Calculated properties

Within r²SCAN + spin-orbit coupling, C2H10Br2N4OS2 [P2/c, No. 13] is found to have a r2SCAN+SOC band gap of 3.46 eV.
Y6Ga2Al [P-62m, No. 189] was studied in r2SCAN meta-GGA, where its heat of formation equals -0.44 eV per atom.
TlCuPdF5 [Imma, No. 74] was studied in HSE06 hybrid DFT, where its calculated energy band gap equals 2.13 eV.
Within r²SCAN+rVV10, Cs3SbS4·H2O [P21/c] is found to have an electric field gradient V_zz at Sb of 1.14 ×10²¹ V/m², a Sb-site field-gradient asymmetry parameter of 0.89, a magnitude of the Sb quadrupole coupling constant of 14.9 MHz, a highest-frequency Sb NQR line of 4.01 MHz, an electric field gradient V_zz at O of -13.2 ×10²¹ V/m² and an O-site field-gradient asymmetry parameter of 0.84.
VWMo6 [P4/mmm, No. 123] was studied in r2SCAN meta-GGA, where its nearest-neighbour spacing d(Mo–Mo) equals 2.70 Å, its shortest V–Mo bond length equals 2.70 Å and its shortest W–Mo bond length equals 2.72 Å.
Within r2SCAN meta-GGA, Th2AlH4 [I4/mcm, No. 140] is found to have a Fermi-level density of states of 0.21 per eV per atom.
Tb2OS2 [P2_1/c, No. 14] was studied in r2SCAN meta-GGA, where its mean atoms-in-molecules (AIM) basin volume for Tb equals 15.3 Å3, its mean atoms-in-molecules (AIM) basin volume for O equals 12.8 Å3 and its mean atoms-in-molecules (AIM) basin volume for S equals 27.1 Å3.
Within r²SCAN+rVV10, Nb5S2 [I4/mmm] is found to have a bulk modulus of 110 GPa.
SrLaCuRuO6 [Pc] was studied in r2SCAN meta-GGA, where its conduction-band effective mass along b equals 0.99 m_0, its m_e* at 2° from a equals 1.2 m_0 and its effective electron mass at 2° to the ab-plane normal equals 4.6 m_0.
Within r2SCAN meta-GGA, WMoRhPt [Pmmm] is found to have a shortest Rh–Pt bond length of 2.72 Å and a shortest W–Mo bond length of 2.72 Å.
Ti3SnO8 [P2, No. 3] was studied in r2SCAN meta-GGA, where its effective hole mass along a direction 2° from the a axis equals 2.0 m_0, its hole eff. mass (b direction) equals 4.5 m_0 and its m* of holes at 2° from the normal to (001) equals 5.7 m_0.
Sc4FeSb [C2/c, No. 15] was studied in r2SCAN meta-GGA, where its volume per atom equals 22.0 Å3/atom.
Within r2SCAN meta-GGA, TiRhIrSn [I-4m2, No. 119] is found to have a volume per atom of 15.6 Å3/atom.
Within r2SCAN meta-GGA, Ba3LaPt2O9 [C2/c, No. 15] is found to have a magnetization of 0.049 T and a degree of spin polarisation at the Fermi energy of -83 %.
TaFe3B2 [P6/mmm, No. 191] was studied in r²SCAN + spin-orbit coupling, where its orbital moment of Fe for c-axis magnetisation equals 0.055 μ_B and its orbital moment of Fe for a-axis magnetisation equals 0.058 μ_B.
Within r2SCAN meta-GGA, Ca3Au7Si4 [C2/m, No. 12] is found to have a reflectance at a wavelength of 450 nm of 54 %, a reflectance at a wavelength of 550 nm of 52 %, a reflectance at a wavelength of 633 nm of 51 % and a reflectance at a wavelength of 650 nm of 50 %.
Within r2SCAN meta-GGA, dysprosium hexacyanocobaltate(III) [P6_3/mmc, No. 194] is found to have a ⟨q_Bader⟩(Dy) of 2.31 e, a ⟨q_Bader⟩(Co) of 1.02 e, a ⟨q_Bader⟩(C) of 0.95 e and a ⟨q_Bader⟩(N) of -1.50 e.
Within HSE06 hybrid DFT, Th2S5 [Pbcn] is found to have a calculated minimum direct energy gap of 2.78 eV, a calculated fundamental gap including spin–orbit effects of 2.75 eV and a calculated spin-orbit-corrected direct band-gap energy of 2.79 eV.
Within r²SCAN+U shifted to the HSE06 gap, SrIn2CrF8 [P-1, No. 2] is found to have an optical absorption edge at 1 μm⁻¹ (direct transitions only) of 3.76 eV, a calculated blueshift of the absorption onset from the bandgap of 0.62 eV, an optical absorption edge at 10 μm⁻¹ (direct transitions only) of 4.57 eV, an α_dir(589 nm) of 0.00 per μm and a η_max of an ideal 0.5 μm thick solar cell (direct transitions only) of 1.1 %.
Within r2SCAN meta-GGA, LaBe3P3 [Pnma, No. 62] is found to have a Fermi-level density of states of 0.017 per eV per atom.
Within r2SCAN meta-GGA, Zr3NiPd3As4 [Pm, No. 6] is found to have a shortest Ni–As bond length of 2.40 Å, a shortest Pd–As bond length of 2.46 Å and a shortest Zr–As bond length of 2.65 Å.
Ti2CoAs [P21/m] was studied in r2SCAN meta-GGA, where its ħω_p equals 2.72 eV, its RMS Fermi velocity equals 2.57 ×10⁵ m/s, its electrical resistivity times electron MFP equals 18.2 ×10⁻¹⁶ Ω m², its lowest plasma frequency ω_p equals 2.34 eV, its largest principal value of ω_p equals 2.91 eV and its ρλ along the most favorable axis equals 15.5 ×10⁻¹⁶ Ω m².
Sr2YCu2FeO7 [Ima2, No. 46] was studied in HSE06 hybrid DFT, where its calculated energy band gap equals 2.81 eV.
Na6NiF8 [Fm-3m, No. 225] was studied in r²SCAN+U, where its heat of formation equals -2.85 eV per atom.